Calculated properties

C54 Ge2Ti (space group Fddd, no. 70), (001) plane strained biaxially by -1% by PET-MAD-S 1.6 (machine-learned potential) => energy relative to the unstrained cell 1.383 meV/atom, mean in-plane stress, positive in tension -1.381 GPa